Q: What does r²SCAN give for TaW2MoN4 (P-6m2, hexagonal)?
A: The volume is 10 Å³ per atom.

Q: What does MS2 give for Zr3TiTa2Ge4 (Amm2) (remark: doubtful: it includes the strain energy of another functional's geometry)?
A: The formation energy is -0.8 eV per atom.

Task: estimate the r²SCAN+rVV10 result for a neutral vanadium vacancy (site 4 of 8) in V2IrCoSi2 (Pm, monoclinic) (pure-element reservoirs, 48-atom supercell).
Answer: formation energy 3.1 eV

Q: What does r²SCAN give for Ta3MoVSe10 (R3m, rhombohedral)?
A: The density of states within about 0.4 eV of the Fermi level is 0.309 states/eV per atom, the spin polarisation near the Fermi level is -10.68 % and the largest spin moment on one atom is 1.173 μB.

Task: estimate the r²SCAN+SOC result for Sc2Ga3AlN6 (C2/m, monoclinic).
Answer: formation energy -1.0 eV per atom

Q: What does GGA-PBEsol give for Ti6V2CN3 (Cm, monoclinic)?
A: The formation energy is -1.1 eV per atom.

Q: What does GGA-PBEsol give for YPt3Ga3 (R-3, rhombohedral)?
A: The density of states within about 0.4 eV of the Fermi level is 0.261 states/eV per atom.

Q: What does HSE03 give for the (110) surface of Cr4Al (I4/m) (9.0 Å film)?
A: The density of states within about 0.2 eV of the Fermi level is 0.379 states/eV per atom.

Q: What does HSE06 give for MnPt4Ni5 (P4/m, tetragonal) (remark: doubtful: it includes the strain energy of another functional's geometry)?
A: The formation energy is -0.3 eV per atom.

Q: What does r²SCAN give for the neutral C interstitial in Sc2HfN3 (P-3m1, trigonal) (24-site supercell)?
A: The density of states within about 0.4 eV of the Fermi level is 0.177 states/eV per atom.

Task: estimate the GGA-PBEsol result for a neutral Si vacancy (site 2 of 3) in Ti2VSi3 (Amm2, orthorhombic) (36-site supercell).
Answer: density of states within about 0.4 eV of the Fermi level 0.743 states/eV per atom

Q: What does PET-OMat-S (machine-learned potential) give for the (100) surface of Au2Zn2In (P4/mbm) (7.8 Å film)?
A: The surface energy is 0.6 J/m².

Q: What does HSE06 give for rhombohedral LaNiO3(11-20) surface (5.4 Å thick)?
A: The largest spin moment on one atom is 0.961 μB.

Task: estimate the BEEF-vdW result for a neutral Ag-on-La antisite in LaAg5 (F-43m, cubic) (24-site supercell).
Answer: density of states within about 0.4 eV of the Fermi level 0.462 states/eV per atom

Task: estimate the rVV10 result for an ultrathin sheet of ZrGeSSe3 (Cmc21, orthorhombic) (1L).
Answer: formation energy -0.7 eV per atom

Q: What does r²SCAN give for a neutral Zr vacancy in Sc2ZrS3 (P63/mmc, hexagonal) (36-site supercell)?
A: The density of states within about 0.4 eV of the Fermi level is 0.480 states/eV per atom.

Q: What does r²SCANh give for MgHfN2 (I41/amd, tetragonal)?
A: The calculated widest gap near the Fermi level is 1.857 eV and the calculated gap between filled and empty levels is 1.857 eV.

Q: What does r²SCAN+D3(BJ) give for GaAl4P4As(100) surface (Imm2, orthorhombic) (5.8 Å thick)?
A: The electron affinity is 5.0 eV.

Q: What does vdW-DF3-opt1 give for the neutral Li interstitial in BaIrRhO6 (P312, trigonal) (27-site supercell) (remark: doubtful: the average over energy may be far from the value at the Fermi level itself, and can even change the other way)?
A: The density of states within about 0.4 eV of the Fermi level is 0.707 states/eV per atom.

Task: estimate the r²SCAN result for a (010) surface slab of TaIr2 (film thickness ~12 Å).
Answer: density of states within about 0.2 eV of the Fermi level 0.588 states/eV per atom

Task: estimate the r²SCAN result for Pt7ZnSi2(100) surface (I4/mmm, tetragonal) (7.9 Å thick).
Answer: surface energy 1.9 J/m²

Task: estimate the r²SCAN result for a Bi-for-Fe substitution (next to 8 Fe) in Fe11Si5 (Pm-3m, cubic) (1/22 substitution).
Answer: substitution energy 5.1 eV

Q: What does r²SCAN give for a neutral F vacancy in RbLiPdF6 (P312) (27-atom cell, from the pure elements)?
A: The formation energy is 2.8 eV.

Q: What does HSE06+BSE give for KAsF4 (C2, monoclinic)?
A: The binding energy of the lowest direct exciton is 2.217 eV, the energy of the lowest bright exciton is 4.193 eV, the onset of strong absorption (10 per μm) is 4.052 eV, the reflectance at 589 nm is 5.803 % and the refractive index at 589 nm is 1.635.